When a complex of a native C interstitial and a B dopant on a C site in 4H-SiC (space group P63mc, no. 186) (4H polytype, charge -1, Cs symmetry, further mode above the host's phonon bands: the only one, largest on a C with 4 Si as neighbours) is calculated with r²SCAN, the harmonic vibrational wavenumber is 983 1/cm.

When a Cl dopant on an As site in cubic GaAs (charge +1, spin 1/2, about C3v symmetry, nucleus: As with 4 Ga at 2.45 to 2.46 Å, 8.39 Å from the atom with the most spin, mean of 6 alike) is calculated with HSE06 (remark: this charge is never the stable one; the isotropic part lacks core polarization; in a test radical the isotropic part was over 25% off the all-electron value), the smallest-magnitude principal value of the ⁷⁵As hyperfine tensor is 5.65 MHz, the intermediate-magnitude principal value of the ⁷⁵As hyperfine tensor is 5.78 MHz and the principal HFCC A(⁷⁵As), greatest in magnitude is 6.46 MHz.

When F⁻ production by DEA to gas-phase GeF2(OH)2 with GeF(OH)2 as the neutral fragment is calculated with CCSD(T)//ωB97X-D3(BJ) (remark: not checked against measurements), the thermodynamic threshold energy at 0 K is 2.21 eV.

When the reaction Mo(CH2CHCH2)Cp(CO)2(g) + 14/3 O3(g) → Mo(s) + 6 CO2(g) + 4 CO(g) + 5 H2(g) is calculated with RPBE//rev-vdW-DF2 (remark: this method missed its lab check, putting depositions too far uphill), the electronic energy of reaction is -30.69 eV, the reaction free energy at 200 °C with each gas at 1 bar is -37.54 eV, the reaction free energy at 300 °C with each gas at 1 bar is -38.79 eV and the reaction free energy at 400 °C with each gas at 1 bar is -40.03 eV.

We ran RPBE//rev-vdW-DF2 on the NH2NH adsorbate on the Ru(0001) slab with a pre-existing adlayer of 1.3 Cp rings/nm² (1.59 nm² of surface per periodic cell) (remark: the same calculation in rev-vdW-DF2 missed its lab check on clean surfaces) and found that its E_form using NH3 gas and H2 gas as references is 1.35 eV.

When hexagonal ZnO (P63mc) with Y substituting for 6.25% of the Zn atoms (2.6×10²¹ cm⁻³) (neutral dopants on a regular lattice, r2SCAN cell of the dopant-free crystal, SOC off) is calculated with TASK on r2SCAN geometries (remark: not checked against measurements), the E_v(doped) − E_v(undoped) for the lowest sublevel of the split edge is -0.600 eV, the spectral weight of the lowest VBM-derived level is 9 %, the doping-induced shift of the second-lowest VBM-derived level is 0.017 eV and the spectral weight of the second-lowest sublevel of the split valence band edge is 76 %.

When diffusion of the Si_Y-V_Y complex in bixbyite Y2O3 (path: the lowest for long-range travel, charge -2) is calculated with r²SCAN (remark: not checked against measurements), the activation energy for migration is 2.80 eV.

We ran HSE06 on r2SCAN+rVV10 geometries on wurtzite Al0.75Sc0.25N with Ga on 8.33% of the cation sites ((0001) film at +3% biaxial strain, one quasi-random Al32Sc12Ga4N48 cell, lowest unconstrained path found for polarization reversal in 48 formula units) (remark: not checked against measurements) and found that its ferroelectric switching barrier is 54.8 meV per formula unit.

When a B dopant on an Y site in Al3YN4 (space group Cm, no. 8) (alloy with an ordered atomic arrangement) is calculated with DD-RSH-CAM (remark: a charge may not be stable), the (2+/1+) thermodynamic transition level above the valence band edge is 1.43 eV, the (2+/1+) thermodynamic transition level below the conduction band edge is 2.83 eV, the (1+/0) thermodynamic transition level above the valence band edge is 1.54 eV and the donor ionization energy (1+/0) is 2.73 eV.

We ran r²SCAN on In on Cu's site at the intrinsic stacking fault on (111) in Cu (space group Fm-3m) and found that its Bader charge on In at the site closest to the fault plane is 0.42 e, its nearest-neighbor distance of In on the site nearest the fault plane is 2.603 Å, its indium Bader net charge away from the fault (bulk-like site) is 0.42 e, its d_NN(In) far from the fault is 2.603 Å and its relaxation volume far from the fault is 9.8 Å^3.

We ran ωB97M-V//ωB97X-D3(BJ) on the gas-phase dissociation SiMe(NH2)⁺ → SiMe + NH2⁺ (remark: not checked against measurements) and found that its dissociation energy (T = 0 K) is 7.76 eV.

When gaseous SbO2⁺ (triplet, cation of: antimony dioxide) is calculated with ωB97X-D3(BJ) (remark: a ground state's spin is unsure), the ω_1 (harmonic, 3 modes in ascending order) is 212 1/cm, the ω_2 (harmonic, 3 modes in ascending order) is 644 1/cm and the ω_3 (harmonic, 3 modes in ascending order) is 702 1/cm.

We ran r2SCAN+rVV10 on the band of the symmetric C-H stretch of CH2 bonded to C and N (2 modes per cell) at the reacting site after the step O-H* + Hf(NEtMe)4 → O-Hf(NEtMe)3* + HNEtMe on dimerized Ge(100)-(2×1) slab with one Ge–OH and one Ge–H bond per dimer (all Ge–OH on the same side of the row) (cell covering 1.3 square nanometres) (remark: the product may have lower forms) and found that its harmonic wave number of the lowest-energy mode in the band is 2914 1/cm and its highest harmonic frequency in the band is 2920 1/cm.

When a Zn atom (neighbours O at 1.87, 1.94 and 1.95 Å; nearest metal Zn at 2.98 Å; 2.09 Å from the defect) at an O vacancy (charge +1; the missing O was bonded to 1 Ga and 3 Zn; nearest metals Ga at 2.0 Å, Zn at 2.1 Å, Zn at 2.3 Å, Zn at 2.4 Å and Zn at 3.5 Å) in amorphous Ga-Zn oxide (Ga:Zn = 1:2) is calculated with r²SCAN (remark: a learned potential made the glass; this form is never the stable one in HSE06), the N_s↑ − N_s↓ in the atom's PAW sphere is 0.009 electrons, the p-projected spin density integrated over the atomic PAW sphere is 0.014 electrons and the d-orbital spin population in the atom's PAW sphere is 0.011 electrons.

We ran HSE06 on an O vacancy near the interfaces of HfO2 over SiO2 on Si(001) (in amorphous SiO2, 0.1 Å from interface 1 with the upper Si(001) face, site coordinated by 2 Si) (remark: one site in one model; one charge is only metastable; this method missed its lab check) and found that its unrelaxed charge transition level (-2 → -1, initial-state geometry) with respect to the valence band top of Si is 1.16 eV, its E_relax after vertical transition (-2 → -1) is 0.35 eV and its ΔQ between the relaxed geometries of charge states -1 and -2 is 3.0 amu^½ Å.

We ran r2SCAN + transition-state theory with r2SCAN vibrations on TiSi (space group Pnma, no. 62) (stoichiometric composition) (remark: this method missed its lab check on diffusion in compounds; leaves out a mechanism that could be faster; a lower path may exist) and found that its activation energy for net-transport (non-tracer) diffusion of Ti along the c axis at 300 °C is 5.85 eV, its log10 D_Ti (cm²/s) at 100 °C, ∥ c, net transport, not tracer is -77.8, its log10 D_Ti (cm²/s) at 300 °C, ∥ c, net transport, not tracer is -50.3, its log10 D_Ti (cm²/s) at 400 °C, ∥ c, net transport, not tracer is -42.7, its D_0 of Ti for net transport (not tracer), ∥ c is 10 cm²/s and its activation volume of the non-tracer, net-transport diffusivity of Ti in the [001] direction is 1.56 atomic volumes.

We ran r²SCAN on a Zn atom (bonded to 3 O; to 4 O without the defect; 1.56 Å from the defect) at an O vacancy (charge 0; the missing O was bonded to 3 In and 1 Zn; nearest metals Zn at 1.6 Å, In at 1.6 Å, In at 2.3 Å, In at 2.5 Å and Ga at 3.6 Å) in amorphous InGaZnO4 (remark: not checked against measurements; a learned potential made the glass; with the core hole its sign may differ) and found that its ΔE_B(Zn 1s, initial state) with respect to the pristine-film Zn average is 0.83 eV and its change in the atom's initial-state Zn 1s binding energy on introducing the defect is 0.80 eV.

When a P dopant on an Al site in ordered In0.125Al0.875N (space group Cm, no. 8) (ordered alloy, Wyckoff position 2a, coordinated by 4 N at an average distance of 1.91 Å) is calculated with HSE06 (remark: a further charge may be stable), the most positive stable charge state is 2 e and the minimum stable charge q_min is 0.00 e.

We ran r²SCAN on an O atom (bonded to 2 In and 2 Zn; 2.72 Å from the defect) at interstitial H (charge -1; as H on metal; nearest metals Zn at 1.7 Å, Zn at 1.7 Å, In at 2.6 Å, Zn at 2.8 Å and Zn at 3.0 Å) in indium zinc oxide (amorphous, 1 In per 3 Zn) (remark: such values missed their lab check; a learned potential made the glass; usually not the lowest form at this charge; includes a lasting rearrangement of the glass) and found that its ¹⁷O QCC (C_Q) is 3.16 MHz and its quadrupolar asymmetry is 0.44.

When the gas-phase reaction CH3C(O)OH + SiCl(OSiH3)3 → HCl + Si(OSiH3)3(OC(O)(CH3)) (second reactant: a molecular model of a chloride; surface modeled: silica) is calculated with PBE0-D3(BJ)//ωB97X-D3(BJ) (remark: not checked against measurements), the ΔH‡(298 K) relative to separated reactants on the singlet surface is 59.6 kJ mol⁻¹.

When gaseous BH3 (name: borane) is calculated with ωB97M-V//ωB97X-D3(BJ), the H 1s character of the vertically ionized orbital is 54 %, the B 2p character of the vertically ionized orbital is 38 %, the proportion of the orbital vacated on vertical ionisation lying outside the occupied shells of the free atoms is 8 % and the root-mean-square (RMS) radius of the orbital from which the electron is removed in vertical ionization is 1.3 Å.

We ran optB86b-vdW on a heterostructure of monolayer HfSe2 on polar monolayer CuInP2Se6 (√3×√3/1×1 supercell, twist angle 30°, polar layer strained to match, its polarization pointing away from HfSe2, which is on its Cu-free side) (remark: not checked against measurements) and found that its interlayer binding energy per unit area is 21.72 meV/Å^2, its interlayer separation measured between the facing planes of atoms is 3.090 Å and its V(top vacuum) − V(bottom vacuum) is -0.363 V.

When polar orthorhombic (Pca21) Hf0.5Zr0.5O2 with Ba on 3.12% of the cation sites and compensating vacancies on 1.56% of the O sites (stress-free, one quasi-random Zr16Hf15BaO63 cell) is calculated with r2SCAN+rVV10, the effective CN of Ba is 7.0, the average length of bonds to Ba is 2.595 Å, the effective CN of Hf is 6.7, the average length of bonds to Hf is 2.129 Å, the effective CN of Zr is 6.6 and the average length of bonds to Zr is 2.143 Å.

We ran LAK on r2SCAN geometries on a Zn atom (neighbours O at 1.92, 1.93 and 2.04 Å; H at 1.70 Å; nearest metal Zn at 2.94 Å; 1.7 Å from the defect) at an O vacancy holding two H (charge 0; as two H on metals; the missing O was bonded to 2 In and 2 Zn; nearest metals Zn at 2.1 Å, Zn at 2.2 Å, In at 2.2 Å, In at 2.5 Å and Zn at 3.5 Å) in amorphous In-Ga-Zn oxide (In:Ga:Zn = 1:1:2) (remark: such values missed their lab check; a learned potential made the glass) and found that its C_Q (e²qQ/h) of ⁶⁷Zn is 14.4 MHz and its quadrupolar asymmetry is 0.58.

When polar orthorhombic (Pca21) ZrO2 with Sr on 6.25% of the cation sites and compensating vacancies on 3.12% of the O sites (stress-free, one quasi-random Zr30Sr2O62 cell, single domain, axis 1 the long one and 3 along the polarization as counted from fluorite) is calculated with GGA-PBEsol (remark: not checked against measurements), the elastic stiffness C44 is 76 GPa, the elastic stiffness C55 is 68 GPa and the elastic stiffness C66 is 94 GPa.

We ran transition-state theory on r2SCAN+rVV10 on the reaction HfCl4 → HfCl3* + Cl* on bare WC(0001), ending in W (0.88 nm² cell, gas at 10 Pa) (remark: this method missed its lab check on sticking probabilities; a higher saddle may lie on the way; a lower, reacted state exists; an upper limit; no saddle was found; the adsorbed molecule has a nearly broken bond) and found that its log10(r_net / s⁻¹) per site at 150 °C, competing reactions neglected is 4.2, its log10(r_net / s⁻¹) per site at 250 °C, competing reactions neglected is 4.1, its log10(r_net / s⁻¹) per site at 350 °C, competing reactions neglected is 4.1 and its log10(r_net / s⁻¹) per site at 450 °C, competing reactions neglected is 4.0.

We ran HSE06-D3(BJ)//r2SCAN+rVV10 on the reaction Mo(NMe2)3* + H2 → MoH(NMe2)2* + HNMe2 on amorphous SiO2 at a coverage of 4.1 OH/nm² after conversion of one O-H* site to O-Mo(NMe₂)₃* by Mo(NMe₂)₄ with release of HNMe₂ (cell footprint 1.45 nm²) (remark: not checked against measurements; a structure isn't fully relaxed; one patch of a glass that a learned potential made; the adsorbed molecule has a nearly broken bond; the slab has a lower form) and found that its activation energy from the adsorbed state is 0.81 eV.

When thermal ALD of RhAl on Al/Rh-terminated RhAl(110) from Rh(C2H4)2Cp, then AlI3, then H2 (doses: 10 Pa for 2 s then 100 Pa for 10 s then 100 Pa for 10 s, with 5 s purges) is calculated with a mean-field microkinetic model on rev-vdW-DF2 (worse than guessing on published processes) (remark: this model missed its lab check; the model has no sink for the precursor's carbon, so any that stays limits growth; by-products leave only because the model's crowding weakens their binding; self-limited growth), the net growth per cycle of aluminum at a deposition temperature of 200 °C is 2.2 atoms/nm², the net growth per cycle of rhodium at a deposition temperature of 200 °C is 2.2 atoms/nm², the net growth per cycle of aluminum at a deposition temperature of 300 °C is 1.7 atoms/nm², the net growth per cycle of rhodium at a deposition temperature of 300 °C is 1.7 atoms/nm², the net growth per cycle of aluminum at a deposition temperature of 400 °C is 1.9 atoms/nm² and the net growth per cycle of rhodium at a deposition temperature of 400 °C is 1.9 atoms/nm².

When α-Al11La3 (structure optimized with r2SCAN, axes chosen so that c > b > a) is calculated with GGA-PBEsol, the ⟨v_F⟩ is 6.13 ×10⁵ m/s.

We ran LC-ωPBE-D3(BJ)/SMD//B3LYP-D4 with no outer waters on [Fe(H2O)6]³⁺ + C2H7NO ⇌ [Fe(C2H7NO)(H2O)5]³⁺ + H2O in water (ligand, in any protonation state: ethanolamine) (remark: the same calculation in ωB97M-V/SMD missed its lab check; the method's mean absolute error on like measurements is 8.8 log units) and found that its common logarithm of the equilibrium binding constant at 25 °C is 14.8.

When the gas-phase dissociation GeMe2Br → GeMe2 + Br is calculated with r2SCAN-D4//ωB97X-D3(BJ) (remark: not checked against measurements; a structure keeps a stray imaginary mode), the bond strength (BDE, 0 K) is 2.82 eV.

When the hcp Ru(0001) / melt-quenched TiN (thickness ≈ 10 Å) / hcp Ru(0001) trilayer (minimum-energy sample out of 3 small ones, bottom layer first, close-packed directions ∥) is calculated with LAK + Landauer transport (remark: the same calculation in r2SCAN missed its lab check on sharp joins of pure metals; a learned potential made the glass), the RA product is 4.60 fΩ m², the mean electron reflectivity is 88.7 % and the ballistic Landauer conductance per unit area is 0.1925 ×10¹⁵ S/m².